crystal, symmetry, functional, result
In2GeS, I-42d, r²SCAN, volume 27.8 Å³/atom
Ca6SnS8, Fm-3m, r²SCAN, hole effective mass (harmonic mean over directions) 0.586 m0